{"compound": "zinc-blende GaAs", "space_group": "F-43m", "system": "vacancy of Ga next to interstitial H, charge 0, spin 1, about Cs symmetry, nucleus: As with 4 Ga at 2.45 to 2.47 Å, 4.06 Å from the atom with the most spin, mean of 2 alike", "method": "r²SCAN on HSE06 geometries", "remark": "the ground state is unsure; the isotropic part lacks core polarization; in a test radical the isotropic part was over 25% off the all-electron value", "isotropic ⁷⁵As hyperfine coupling a [MHz]": 10.4, "axial ⁷⁵As hyperfine coupling b (A∥ = a + 2b) [MHz]": 9.49}